Formula  Space group  Functional  Remark  Result
Al10Si2O19  Pm  r2SCAN  signs depend on the cell's orientation  e11 component of the piezoelectric stress tensor 0.12 C/m2; e12 component of the piezoelectric stress tensor 0.06 C/m2; e13 component of the piezoelectric stress tensor -0.09 C/m2; e15 component of the piezoelectric stress tensor 0.00 C/m2; e24 component of the piezoelectric stress tensor -0.16 C/m2; e26 component of the piezoelectric stress tensor 0.07 C/m2
KCu2VS4  Ama2  r2SCAN  signs depend on the cell's orientation  e15 component of the piezoelectric stress tensor 0.46 C/m2; e24 component of the piezoelectric stress tensor 0.08 C/m2; e31 component of the piezoelectric stress tensor 0.09 C/m2; e32 component of the piezoelectric stress tensor 0.02 C/m2; e33 component of the piezoelectric stress tensor 0.15 C/m2